DFT results

At the r2SCAN+D3(BJ) level, a sheet of monoclinic NbMoReS6 (Cm) (1 layer) shows an ionization energy of 5.83 eV. At the DFT (PBE) level, the (010) facet of orthorhombic platinum silicide (3.6 Å film) shows a work function of 5.06 eV. Measurements on PtSi (Pnma) find a work function of 5.4 eV (approximate mid-value of reported values). According to HSE06@PBE, a sheet of ZrPtSe4 has an ionization energy of 5.30 eV. At the DFT (PBEsol) level, orthorhombic BaSrHfZrO6 (Pmmm) shows a density of 6.878 g/cm³, a mean distance to the nearest neighbour of 2.243 Å, a lattice constant a of 4.145 Å, a lattice constant b of 5.865 Å, a lattice constant c of 5.866 Å and a mean distance from Hf to its 6 nearest neighbours of 2.072 Å. At the DFT (PBEsol) level, the (100) surface of Ba2CdAs2 (Cmc21) (4.6 Å film) shows an electron affinity of 1.56 eV. According to DFT (PBEsol), O(i)^{0} in tetragonal Sc3AlN4 (P4/mmm) (32-atom cell, from the pure elements) has a formation energy of -0.98 eV. According to r2SCAN+D3(BJ), demicheleite-(Br) (bismuth sulfide bromide) has a calculated band gap of 2.23 eV. Experimentally, it has a band gap of 1.88 eV (SbSI type). At the DFT (PBE) level, the (100) facet of monoclinic Au3CuSn4 (C2/m) (16.5 Å film) shows a surface energy of 0.77 J/m2. At the DFT (PBE) level, NbO2 (I41/a) shows a volume of 11.9 Å³/atom. According to r2SCAN+D3(BJ), the (10-10) facet of wurtzite aluminum nitride (P63mc) (8.1 Å film) has an ionization energy of 5.80 eV. As measured, AlN (P63mc) has an ionisation energy of 9.5 eV (air-exposed epitaxial film, unchanged after sputter and anneal, synchrotron ARUPS). At the DFT (PBE) level, tetragonal HfZr2CN2 (I4mm) shows a bulk modulus of 246 GPa. According to r2SCAN meta-GGA, the (110) facet of CsCl-type YIr (4.8 Å film) has a surface energy of 1.40 J/m2.